{"compound": "Bi16ZrO19(SO3)7", "space_group": "P1", "method": "HSE06", "V/N [Å³/atom]": 15.8}
{"compound": "Rb2CdSnTe4", "space_group": "I-42m", "method": "r²SCAN", "magnetic moment [Bohr magnetons per atom]": 0.00}